First-principles data

According to DFT-r2SCAN, rhombohedral Sr$_{2}$Pt$_{6}$GaB [R-3m] has a permittivity at 633 nm (ε1) of -2.8 and a permittivity at 633 nm (ε2) of 23.

At the DFT-HSE06 level, KLiZrSe3 [P21/m] shows a calculated band gap of 1.74 eV.

As measured, Al5O6(BO3) (Cmc21) has a shear modulus of 85 GPa (ceramic, 99% dense), a Young's modulus of 214 GPa (ceramic, 99% dense), a Poisson's ratio of 0.258 (ceramic, 99% dense), a density of 2.92 g/cm³ (ceramic, 99% dense) and a bulk modulus of 148 GPa (ceramic, 99% dense). According to DFT-r2SCAN, mullite-type Al$_{5}$O$_{6}$(BO$_{3}$) has a shear modulus of 84.3 GPa, a Young's modulus of 218 GPa, a Poisson ratio of 0.29, a density of 2.94 g/cm³, a hydrostatic bulk modulus of 172 GPa and a universal anisotropy index of 0.17.

At the DFT-r2SCAN level, Sr2Au3Zn4In [P-4m2] shows an electrons per atom (filled shells, In 5p) of 3.1 and a band centre from the Fermi level (filled shells, In 5p) of -2.66 eV.